Computed values

Calculations on the reaction O-H* + GaCl3 → O-GaCl2* + HCl on amorphous SiO2 with 4.1 OH per nm² (1.45 nm² cell) with ωB97M-V//r2SCAN+rVV10 (remark: r2SCAN+rVV10 missed its lab check on barriers; one patch of a glass that a learned potential made; the adsorbed and transition states count from slightly different forms of the surface; the reference surface relaxed to a lower form; the slab has a lower form) yield an energy barrier with respect to the adsorbed state of 0.94 eV.

Calculations on the reaction SiCl2(g) + H* → SiHCl2* (insertion in a surface bond) at a surface Si atom on H-covered Si(001)-2×1, strained by +3.0% in its plane (2.51 nm² cell) with ωB97M-V//r2SCAN+rVV10 (remark: not checked against measurements) yield an activation energy with respect to the adsorbed reactant of 0.89 eV, an apparent barrier referenced to separated reactants of 0.25 eV, an activation energy of the reverse reaction of 2.10 eV and an energetic span of the reaction path (largest rise from any state to a later one) of 0.89 eV.

Calculations on the reaction N-H* + Hf(OiPr)4 → N-Hf(OiPr)3* + iPrOH (Hf(OiPr)4 = tetraisopropoxohafnium) at a full inhibitor layer of acetylacetone (enol) (bound by Hacac + NH2* → C5H7O2* + NH3; 3.4 per nm²), less one molecule per cell, on amorphous Si3N4 with 4.3 NH2 and 4.3 NH per nm² (1.16 nm² cell) with HSE06-D3(BJ)//r2SCAN+rVV10 (remark: not checked against measurements; crowded by its periodic images; from a constrained structure, not a true saddle; its edge-sharing tetrahedra may be unusually reactive; one patch of a glass that a learned potential made; the slab has a lower form) yield an energy barrier with respect to the adsorbed state of 2.98 eV.

With HSE06-D3(BJ)//r2SCAN+rVV10, we obtain for the reaction AsH2C(CH3)3(g) → AsHC(CH3)3* + H* (dissociative adsorption; AsHC(CH3)3 goes to the Si atom and H to the Ge atom) at the two atoms of one dimer (bare Si and bare Ge) on otherwise H-covered Si(001)-2×1 (2.36 nm² cell) (remark: r2SCAN+rVV10 missed its lab check on barriers) an activation energy with respect to the adsorbed reactant of 0.64 eV, an apparent barrier referenced to separated reactants of -0.96 eV and an activation energy of the reverse reaction of 1.54 eV.

Calculations on the reaction N-H* + SiMe3(NMe2) → N-SiMe3* + HNMe2 (first ligand exchange) on aminated monoclinic HfO2(001), with 3.8 bridging NH2 and 3.8 bridging OH per nm² (A = 1.06 nm² per surface cell) with HSE06-D3(BJ)//r2SCAN+rVV10 (remark: r2SCAN+rVV10 missed its lab check on barriers) yield an activation energy with respect to the adsorbed reactant of 1.58 eV, an apparent barrier referenced to separated reactants of 0.72 eV, a barrier for the back reaction of the adsorbed products of 1.63 eV and a maximum uphill energy along the full pathway through desorption, from any state to any later one of 1.58 eV.

With rev-vdW-DF2//r2SCAN+rVV10, we obtain for the reaction Ge2H6 → GeH2(GeH3)* + H* on bare (100)-oriented Ge surface reconstructed into a p(2×2) pattern of tilted dimers (A = 1.28 nm² per cell) (remark: r2SCAN+rVV10 missed its lab check on barriers; a lower path may exist) an energy barrier with respect to the adsorbed state of 0.49 eV and a transition-state energy referenced to the reactants at infinite separation of -0.01 eV.

Calculations on the reaction OH* + tBuCOOH → O2CtBu* + H2O (tBuCOOH = pivalic acid) on amorphous Al2O3 with 7.2 OH/nm² (A = 1.11 nm² per cell) with optB88-vdW//r2SCAN+rVV10 (remark: r2SCAN+rVV10 missed its lab check on barriers; includes a surface proton's move; one patch of a glass that a learned potential made; the slab has a lower form) yield an energy barrier with respect to the adsorbed state of 0.35 eV.